Calculated properties

crystal	space group	theory	hole mobility at 600 K (AMSET) [cm2/V·s]	AMSET-calculated p-type power factor maximized over carrier concentration at 600 K [μW/(cm K²)]	AMSET-predicted Seebeck coefficient α at n_h = 10¹⁹ cm⁻³ and T = 600 K [uV/K]	peak p-type ZT at 600 K with an assumed lattice thermal conductivity	hole drift mobility along the second-best axis at T = 600 K from AMSET [cm2/V·s]	polar optical phonon scattering rate of holes in the pure crystal at 600 K [per ps]
LaGaTe2	P21/m	AMSET without the carriers' screening of phonons (r²SCAN's bands fitted to HSE06's, with spin-orbit coupling)	27	10.1	344	0.43	19	145.5
orthorhombic Na3CuTe2	Pnma, No. 62	AMSET without the carriers' screening of phonons (r²SCAN's bands fitted to HSE06's, with spin-orbit coupling)	7	9.3	474	0.43	0.0	343.2
tetragonal HgBeTe2	I-42d, No. 122	AMSET without the carriers' screening of phonons (r²SCAN's bands fitted to HSE06's, with spin-orbit coupling)	25	11.4	358	0.46	25	139.9
tetragonal ordered BeTe0.75Se0.25	P-4m2, No. 115	AMSET without the carriers' screening of phonons (r²SCAN's bands fitted to HSE06's, with spin-orbit coupling)	76	12.8	317	0.50	81	41.2